Calculated properties

Within r2SCAN+rVV10, Li12Mg4Pd5Ge5Te3 in R3m is found to have a modulus of elasticity in shear of 28 GPa and a tensile modulus of 71 GPa.